Simulation summary

Q: What does HSE06+D3 give for YBr3 (space group R-3)?
A: The bulk modulus is 9 GPa.

Q: What does MACE-MPA-0 (machine-learned potential) give for hexagonal BaGe₅ (space group P6/mmm)?
A: The bulk modulus is 47 GPa.

Task: estimate the PET-OMAD-S (machine-learned potential) result for rhombohedral Ag₃Al₄ (space group R3̄m).
Answer: bulk modulus 95 GPa

Q: What does PBEsol give for tetragonal FeAlGe (space group P4/nmm)?
A: The bulk modulus is 143 GPa.

Task: estimate the PET-OMat-S (machine-learned potential) result for tetragonal MnFe₅Pd₂ (space group I4/mmm).
Answer: bulk modulus 87 GPa

Q: What does PBEsol give for BaRa2In3Si3H3 (space group R3)?
A: The bulk modulus is 45 GPa.

Q: What does r2SCAN give for orthorhombic HfNi₃ (space group Pmmn) (using the NbNi₃ cell parameters)?
A: The bulk modulus is 244 GPa.

Q: What does r2SCAN give for tetragonal In₂GaPBi₂ (space group I4̄m2)?
A: The bulk modulus is 47 GPa.

Q: What does r2SCAN give for Y2Mn3OsSi4 (space group P-4m2)?
A: The bulk modulus is 137 GPa.

Task: estimate the PET-OMat-S (machine-learned potential) result for rhombohedral Sc₄CoAg₂Ga (space group R3̄m).
Answer: bulk modulus 86 GPa

Task: estimate the r2SCAN result for TiAl3-type VPt₃.
Answer: bulk modulus 255 GPa

Task: estimate the HSE06 result for Li7Cu (space group Fmmm) (on the lattice of Au7Cu).
Answer: bulk modulus 21 GPa

Q: What does PBEsol give for SrBaO4 (space group C2/m)?
A: The bulk modulus is 81 GPa.

Q: What does PET-MAD-S 1.6 (machine-learned potential) give for Ti5Ir (space group C2/m)?
A: The bulk modulus is 127 GPa.

Q: What does PET-MAD-S 1.6 (machine-learned potential) give for tetragonal AgHg₂GaS₄ (space group I4̄2m)?
A: The bulk modulus is 58 GPa.

Task: estimate the PET-OMat-S (machine-learned potential) result for trigonal Cr₄Mg₂CAs (space group P3̄m1).
Answer: bulk modulus 57 GPa